Calculated properties

At the PW91 level, Cd4PTe2Br (No. 25) (remark: doubtful: the gap is so narrow that the bands may be inverted) shows an electron effective mass of 0.07 m_0.

According to PBEsol, ScYAl2O6 (No. 123) has an electron effective mass of 0.66 m_0.

According to r²SCAN, cotunnite strontium fluoride has an electron effective mass of 0.49 m_0.

At the PBEsol level, SrAl2ZrO6 (No. 121) shows an electron effective mass of 1.25 m_0.

At the r²SCAN level, anti-CdCl2-type caesium oxide (at 6 GPa) shows an electron effective mass of 0.51 m_0.

At the PBEsol level, BaSrTi2O6 (BST50) (No. 123) (-1% biaxial strain in the (110) plane) shows an electron effective mass of 0.55 m_0.

At the PBEsol level, MgZnO2 (No. 26) (-0.8% uniaxial strain along [100]) shows an electron effective mass of 0.27 m_0.

At the LDA level, Ge4SSe2Te (No. 6) (remark: doubtful) shows an electron effective mass of 0.21 m_0.

At the PBEsol level, B2 rubidium bromide (+0.75% uniaxial strain along [110]) shows an electron effective mass of 0.31 m_0.

According to PBEsol+D3(BJ), Al3PAsSb (No. 156) has an electron effective mass of 0.32 m_0.

At the rev-vdW-DF2 level, h-BN (P63/mmc) (-1.6% uniaxial strain along [1-100]) shows an electron effective mass of 0.52 m_0.

According to PBEsol, Zn2GaSc3O8 (No. 8) (on the lattice of Zn2GaAl3O8) has an electron effective mass of 0.44 m_0.

According to PBEsol, ScGa2AlO6 (No. 146) (-0.75% biaxial strain in the (0001) plane) has an electron effective mass of 0.38 m_0.

At the PBE level, Mg3Zn3S5Se (No. 156) (-1.5% uniaxial strain along [11-20]) shows an electron effective mass of 0.20 m_0.

According to PBE, LaScS3 (Pnma) (-0.75% biaxial strain in the (010) plane) has an electron effective mass of 0.56 m_0.

At the GLLB-SC level, Tl3AsS3 (R3m) (at 1 GPa) shows an electron effective mass of 0.34 m_0.

At the PBEsol level, Ba2TiPbO6 (No. 38) shows an electron effective mass of 0.58 m_0.

According to PBEsol, a 2D sheet of CaCl2 (calcium chloride) (+1.5% uniaxial strain in its plane, at right angles to a shortest lattice vector) (remark: doubtful) has an electron effective mass of 0.96 m_0.

At the revTPSS level, AgLi3H8N4 (No. 82) (+3% biaxial strain in the (001) plane, other dimensions held) shows an electron effective mass of 0.51 m_0.

According to r2SCAN+D3(BJ), MoSeS (C2/m) (remark: doubtful) has an electron effective mass of 0.61 m_0.

According to r²SCAN, a 2D sheet of WSe2 (tungsten diselenide) has an electron effective mass of 0.34 m_0.

At the PBE level, Al6N5P (No. 8) (-1% biaxial strain in the (001) plane) shows an electron effective mass of 0.27 m_0.

According to AM05, t-hafnia (+4.5% biaxial strain in the (001) plane) has an electron effective mass of 0.69 m_0.

At the PBE level, SnSiO4 (No. 150) shows an electron effective mass of 0.57 m_0.